formula & space group & method & result \\
\hline
UY3K3Se8 & No. 166 & r²SCAN+rVV10 & magnitude of the U spin magnetic moment with spin-orbit coupling 1.86 Bohr magnetons \\
GdAtCl2 & No. 12 & r²SCAN+rVV10 & magnitude of the Gd spin magnetic moment with spin-orbit coupling 6.92 Bohr magnetons \\
Na3ReBr2Cl6 & C2/m & r²SCAN+rVV10 & magnitude of the Re spin magnetic moment with spin-orbit coupling 1.24 Bohr magnetons; net μ_spin (SOC) 1.95 μB per formula unit \\
UCsO3 & No. 221 & r²SCAN+U & magnitude of the U spin magnetic moment with spin-orbit coupling 0.89 Bohr magnetons \\
HfCoRh2 & P4/mmm & r2SCAN meta-GGA & magnitude of the Co spin magnetic moment with spin-orbit coupling 2.09 Bohr magnetons; magnitude of the Rh spin magnetic moment with spin-orbit coupling 0.32 Bohr magnetons; net μ_spin (SOC) 2.43 μB per formula unit \\
URa2F8 & No. 12 & r²SCAN+U & magnitude of the U spin magnetic moment with spin-orbit coupling 1.59 Bohr magnetons; net μ_spin (SOC) 1.92 μB per formula unit \\
Zr2PuK3Te6 & No. 12 & r²SCAN+rVV10 & magnitude of the Pu spin magnetic moment with spin-orbit coupling 4.96 Bohr magnetons; magnitude of the Zr spin magnetic moment with spin-orbit coupling 0.50 Bohr magnetons \\
Pd9Fe2Hf & No. 123 & r2SCAN meta-GGA & magnitude of the Fe spin magnetic moment with spin-orbit coupling 3.62 Bohr magnetons; net μ_spin (SOC) 8.97 μB per formula unit \\
Zn3TiHf4 & No. 123 & r2SCAN meta-GGA & magnitude of the Ti spin magnetic moment with spin-orbit coupling 1.21 Bohr magnetons \\
WTl2OF5 & No. 107 & r²SCAN+U+rVV10 & magnitude of the W spin magnetic moment with spin-orbit coupling 0.36 Bohr magnetons; net μ_spin (SOC) 0.98 μB per formula unit \\
PdHg2Cs3F9 & No. 164 & r2SCAN meta-GGA & magnitude of the Pd spin magnetic moment with spin-orbit coupling 1.34 Bohr magnetons \\
MnZnTl2Br6 & No. 79 & r²SCAN+U+rVV10 & magnitude of the Mn spin magnetic moment with spin-orbit coupling 4.46 Bohr magnetons \\